Simulation summary

| crystal | space group | functional | remark | energy of mixing from InSi2NbO8 and InGe2NbO8 in the I-4m2 structure [meV/atom] |
|---|---|---|---|---|
| InSiGeNbO8 | I-4m2 | DFT (PBE) | doubtful: it includes the strain energy of another functional's geometry | 9.027 |